DFT results

According to SevenNet-l3i5 (machine-learned potential), GeSnO4 (Cmmm) (-1.5% uniaxial strain along [010]) has a lowest optical phonon at the zone centre (negative if imaginary) of 119.1 cm⁻¹. According to PBEsol, Ru has a lowest optical phonon at the zone centre (negative if imaginary) of 204.7 cm⁻¹. At the PBE+D3(BJ) level, AlBNAs (P6̄m2, no. 187) shows a lowest optical phonon at the zone centre (negative if imaginary) of -130.2 cm⁻¹. At the r2SCAN+rVV10 level, AlOCl (Pmmn) (-1% uniaxial strain along [100]) shows a lowest optical phonon at the zone centre (negative if imaginary) of 131.8 cm⁻¹. At the MACE-MPA-0 (machine-learned potential) level, CuAl₅ (P3̄m1, no. 164) (ε_[0001] = -4.5%, uniaxial) shows a lowest optical phonon at the zone centre (negative if imaginary) of 19.38 cm⁻¹. According to PBE, SnGe₂SiO₈ (Pmmm, no. 47) has a lowest optical phonon at the zone centre (negative if imaginary) of 119.2 cm⁻¹, a mean electronic relative permittivity of 4.376 and a long-wavelength refractive index (mean over directions) of 2.092. According to PET-OMat-S (machine-learned potential), Li2FeP2Te6 (P312) has a lowest optical phonon at the zone centre (negative if imaginary) of 36.51 cm⁻¹. At the PBE level, InAlN₂ (P3m1, no. 156) (ε_[0001] = +3%, uniaxial) shows a lowest optical phonon at the zone centre (negative if imaginary) of 143.0 cm⁻¹. At the PW91 level, Sn3Ge (P-4m2) (-1.6% biaxial strain in the (001) plane) shows a lowest optical phonon at the zone centre (negative if imaginary) of 41.09 cm⁻¹. According to MACE-MPA-0 (machine-learned potential), TiC₃O₈ (C2, no. 5) has a lowest optical phonon at the zone centre (negative if imaginary) of 115.8 cm⁻¹. According to PBE, Na₂TaNbO₆ (Fm3̄m, no. 225) has a lowest optical phonon at the zone centre (negative if imaginary) of -128.7 cm⁻¹. At the PBE+D3(BJ) level, trigonal Te (P3₁21, no. 152) (+2% (0001) biaxial strain) shows a lowest optical phonon at the zone centre (negative if imaginary) of 82.79 cm⁻¹. According to EAM (force field), TiMo3 (Cmmm) has a lowest optical phonon at the zone centre (negative if imaginary) of 102.5 cm⁻¹. At the PET-OMAD-S+D3(BJ) (machine-learned potential) level, wurtzite InSb shows a lowest optical phonon at the zone centre (negative if imaginary) of 26.31 cm⁻¹. At the GFN1-xTB (tight binding) level, Pt₅S₄ (P2₁/c, no. 14) shows a lowest optical phonon at the zone centre (negative if imaginary) of 38.94 cm⁻¹. According to PBEsol, RuSe2 (Pnnm) (-2.4% uniaxial strain along [010]) has a lowest optical phonon at the zone centre (negative if imaginary) of 125.3 cm⁻¹. At the vdW-DF-cx level, SnGeSSe (R3m, no. 160) (remark: doubtful: it relaxed to a cell whose proportions differ from the given one's by over 8%) shows a lowest optical phonon at the zone centre (negative if imaginary) of 60.02 cm⁻¹. According to EAM (force field), NiAl (R3̄m, no. 166) (+1.6% (0001) biaxial strain, out-of-plane dimension fixed) has a lowest optical phonon at the zone centre (negative if imaginary) of 190.1 cm⁻¹. According to PET-MAD-S 1.6 (machine-learned potential), YHfRu₂ (P4/mmm, no. 123) has a lowest optical phonon at the zone centre (negative if imaginary) of 82.87 cm⁻¹. According to r²SCAN, B2 YZn (+1% (111) biaxial strain) has a lowest optical phonon at the zone centre (negative if imaginary) of 140.6 cm⁻¹. At the PBEsol level, Y2SSe2 (P-6m2) (+2% biaxial strain in the (0001) plane) shows a lowest optical phonon at the zone centre (negative if imaginary) of 41.68 cm⁻¹ and a mean electronic relative permittivity of 6.364. At the PBEsol level, NiCu₃ (Pm3̄m, no. 221) (same cell size and shape as PtCu₃) shows a lowest optical phonon at the zone centre (negative if imaginary) of 147.9 cm⁻¹. At the LDA level, InTe (I4/mcm) (+3% biaxial strain in the (001) plane) shows a lowest optical phonon at the zone centre (negative if imaginary) of -41.56 cm⁻¹. At the LDA level, BaCa₂Bi₂ (P3̄m1, no. 164) shows a lowest optical phonon at the zone centre (negative if imaginary) of 55.70 cm⁻¹.